Simulation summary

Q: What does r²SCAN give for bulk GaN (P63mc) in which zirconium occupies 2.78% of the gallium positions (impurity density 1.2×10²¹ cm⁻³) (periodic array of neutral dopants, at the undoped r2SCAN lattice, site symmetry 3m) (remark: not checked against measurements)?
A: The average first-shell distance around zirconium is 2.049 Å, the smallest interatomic separation between Zr and its nearest neighbors (NN) is 2.045 Å, the longest Zr nearest-neighbor bond length is 2.060 Å, the displacement of the Zr atom from its ideal lattice site is 0.04 Å and the mean nearest-neighbour distance at the substitution site in the pristine host is 1.948 Å.